Crystal	Space group	Case	Method	Remark	Result	experimental value
Mn₂OSeI₂	Pmm2	-	rev-vdW-DF2	-	calculated VBM–CBM gap 0.00 eV	-
MgZnO₂	Ama2	-	r²SCAN	-	calculated VBM–CBM gap 2.35 eV	Mg0.5Zn0.5O (alloy): band gap = 4.5 eV (film, metastable solid solution)
SnSi₂O₆	C2	+2% [001] uniaxial strain	MACE-MPA-0 (machine-learned potential)	-	elastic strain energy 1.214 meV atom⁻¹; uniaxial stress (+ tensile, − compressive) 1.323 GPa	-
CsKMgSe₂	P4̄m2	under 3 GPa	GW (G₀W₀@PBE)	-	calculated VBM–CBM gap 3.07 eV	-
WSSe	Pm	biaxial ε_∥ = -1.2%, (001) plane	PBE+D3(BJ)	doubtful	direction-averaged optical dielectric constant 12.37; n_avg (long-wavelength limit, mean over directions) 3.517	-
MgGa₂P₂	P6₃/mmc	-	PET-OMAD-S (machine-learned potential)	-	shear modulus (VRH average) 40.73 GPa; isotropic Young's modulus in the Voigt–Reuss–Hill (VRH) scheme 102.3 GPa; C11 133.1 GPa; C12 42.15 GPa; C13 36.65 GPa; C33 130.9 GPa	-
HfSeTe	-	2D slab, +1.2% equibiaxial in-plane strain	RPBE	-	elastic strain energy 2.697 meV atom⁻¹; average in-plane stress (tensile positive) 0.805 N/m	-
Na2AuSn	F-43m	-	r²SCAN	-	E_f -0.32 eV/atom	-